Computed values

GGA-PBEsol gives monoclinic S5 Ta1 V1 (space group #6) (5 GPa) a unit-cell edge length a of 4.521 Å, a b-axis length of 3.822 Å, a lattice parameter c of 7.290 Å, a ρ_calc of 5.178 g/cm³, a mean distance to the closest neighbouring atom of 2.276 Å and a shortest bond length from S to its first coordination sphere of 2.216 Å.
PBE+D3(BJ) gives Ti2Pt3Se10 (space group P-3m1) (-1.2% biaxial strain in the (0001) plane) a unit-cell edge length a of 3.632 Å, a lattice parameter c of 26.75 Å, a ρ_calc of 7.994 g/cm³, a mean distance to the closest neighbouring atom of 2.527 Å, a shortest bond length from Se to its first coordination sphere of 2.495 Å and a maximum first-shell bond length around selenium of 2.580 Å.
GGA-PBEsol gives tetragonal Hf1 S8 Zr3 (space group #115) (6 GPa) a unit-cell edge length a of 4.292 Å, a lattice parameter c of 12.33 Å, a ρ_calc of 5.180 g/cm³, a mean distance to the closest neighbouring atom of 2.506 Å, a shortest bond length from Hf to its first coordination sphere of 2.502 Å and a maximum first-shell bond length around hafnium of 2.502 Å.
GGA-PBEsol gives GeSi6C (space group Pm) a unit-cell edge length a of 6.379 Å, a b-axis length of 3.659 Å, a lattice parameter c of 6.401 Å, a ρ_calc of 2.981 g/cm³, a mean distance to the closest neighbouring atom of 2.146 Å and an angle between the a and c axes of the conventional cell of 109.3 degrees.